Q: What does r²SCAN, with independent particles give for trigonal CN$_3$Ti$_8$Tl$_4$ [P-3m1, no. 164]?
A: The film's extinction coefficient k at 193 nm is 2.19, the film's refractive index n at 193 nm is 1.52 and the thickness for an optical density of 3 at 193 nm is 50 nm.

Q: What does DFT-r2SCAN give for tetragonal Ga2CuAsTe2 [I-4m2, no. 119]?
A: The density is 5.73 g/cm³, the energy above competing phases is 17 meV/atom and the cohesive energy is 3.19 eV/atom.

Q: What does HSE06, on the structure from r²SCAN, of the electrons alone, at long wavelengths give for orthorhombic O$_{20}$Sn$_7$Ti$_3$ [Cmmm, no. 65]?
A: The refractive index in HSE06 is 2.104 and the birefringence in HSE06 is 0.135.

Task: estimate the DFT-r2SCAN result for monoclinic InScTe$_3$ [C2/m, no. 12].
Answer: electronic permittivity by r2SCAN 10.75